DFT results

gas-phase dissociative electron attachment e⁻ + Al(C5Me5)Me2 → AlMe2⁻ + C5Me5 by PBE0-D3(BJ)//ωB97X-D3(BJ) (remark: not checked against measurements) → thermochemical threshold energy at 0 K 2.36 eV
ionizing collision of an electron with a free CH₂Cl molecule producing CHCl + H⁺ + 2e by CCSD(T)//ωB97X-D3(BJ) (remark: not checked against measurements; a ground state's spin is unsure; spin-contaminated) → thermochemical threshold energy at 0 K 17.93 eV
gas-phase ion-pair formation e⁻ + MoMe3 → MoMe2⁺ + CH3⁻ + e⁻ by B2GP-PLYP-D3(BJ)//ωB97X-D3(BJ) (remark: not checked against measurements) → thermochemical threshold energy at 0 K 9.91 eV
gas-phase dissociative ionization e⁻ + 1-C4H8 → C2H5 + C2H3⁺ + 2 e⁻, parent molecule: 1-butene by B2GP-PLYP-D3(BJ)//ωB97X-D3(BJ) (remark: this method's mean absolute error is over its lab check's limit) → thermochemical threshold energy at 0 K 12.74 eV